HSE06 predicts that Pb_Ti in intermetallic Ti3Sn in Pm-3m, cubic (1 out of 24) has a density of states within about 0.4 eV of the Fermi level of 0.871 states/eV per atom.
LDA predicts that Cd3 S2 Se4 Zn3 in Cm, monoclinic has a calculated widest gap near the Fermi level of 0.723 eV and a calculated gap between filled and empty levels of 0.723 eV.
r²SCAN+D4 gives a sheet of AsSeCl in P63mc (3 layers) (remark: doubtful) a work function of 7.02 eV.
PBEsol gives the (101) surface of MoIr5Al4 in P4/mmm (5.7 Å film) a work function of 4.26 eV.
HSE06 gives a (010)-oriented surface of sodium gold cobalt oxide Na2AuCoO4 in Amm2, orthorhombic (thickness t = 7.2 Å) (remark: not the ground state) an electron affinity of 2.85 eV.
r2SCAN predicts that Zr5SeO7 in R3m has a volume of 14.2 Å³ per atom.
mBEEF gives intermetallic NiAg6Zn in P4/mmm, tetragonal a density of states within about 0.4 eV of the Fermi level of 0.390 states/eV per atom.
r2SCAN gives the (10-10) surface of Ni5Al in P-62m (3.7 Å film) a work function of 4.25 eV.